Calculated properties

According to r2SCAN meta-GGA, an O atom (bonded to 2 In and 1 Ga; 2.31 Å from the defect) at interstitial H (charge -1; as a hydroxyl; nearest metals Ga at 2.3 Å, Ga at 2.8 Å, In at 3.3 Å, In at 3.3 Å and In at 3.6 Å) in amorphous InGaZnO4 (cooled at 270 K/ps) (remark: not checked against measurements; a learned potential made the glass; metals trap two of the electrons, and in HSE06 such forms are almost never as stable as charge +1; without the cell's charged background, about 0.2 eV higher per unit of positive charge; with the core hole its sign may differ) has a ΔEB(O 1s, initial state) with respect to the pristine-film O average of -0.07 eV and an initial-state chemical shift of the O 1s XPS binding energy from the same atom's defect-free value of -0.01 eV.